Within r2SCAN on HSE06 geometries, Fe replacing Ga next to Zn replacing Ga in wurtzite gallium mononitride (0 charge state, S = 2, near-C1 symmetry) is found to have a total spin-up minus spin-down population of the Fe atoms of 3.58 electrons, a total spin-up minus spin-down population of the Ga atoms of 0.14 electrons, a total spin-up minus spin-down population of the N atoms of 0.29 electrons and a total spin-up minus spin-down population of the Zn atoms of -0.01 electrons.